Computed values

P substituting for Al at the Σ3 (111)[1-10] symmetric tilt grain boundary in CsCl-type RuAl, 1.62 solute atoms per nm²; r²SCAN + Landauer transport (remark: this method missed its lab check on pure metals' clean boundaries; may not be converged); specific resistance added to the clean boundary's -0.15 fΩ m²; specific resistance 1.35 fΩ m²; mean electron reflection probability 65.2 %; Landauer conductance per area 0.4827 ×10¹⁵ S/m²
Cu-doped Σ3 (110) twist grain boundary of bcc Mo, substituting for Mo, 4.75 solute atoms per nm²; r²SCAN + Landauer transport (remark: this method missed its lab check on pure metals' clean boundaries; may not be converged); specific resistance added to the clean boundary's 0.113 fΩ m²; specific resistance 0.873 fΩ m²; mean electron reflection probability 50.3 %; Landauer conductance per area 0.5758 ×10¹⁵ S/m²
S at the asymmetric 52.2° grain boundary (3 -4 0)/(2 -11 10) (Σ75) in fcc Rh, lowest arrangement found, 3.69 solute atoms per nm²; r²SCAN + Landauer transport (remark: this method missed its lab check on pure metals' clean boundaries); specific resistance added to the clean boundary's 0.117 fΩ m²; specific resistance 0.531 fΩ m²; mean electron reflection probability (incident from the (3 -4 0) grain) 55.5 %; mean electron reflection probability (incident from the (2 -11 10) grain) 55.1 %; Landauer conductance per area 1.041 ×10¹⁵ S/m²
Mn on the Si site at the (110) twin boundary in MnP-type NiSi, 2.94 solute atoms per nm²; LDA + Landauer transport (remark: the same calculation in r2SCAN missed its lab check on pure metals' clean boundaries; what a magnetic solute adds depends strongly on the functional; may not be converged); specific resistance added to the clean boundary's 0.46 fΩ m²; specific resistance 1.60 fΩ m²; mean electron reflection probability 49.8 %; Landauer conductance per area 0.3107 ×10¹⁵ S/m²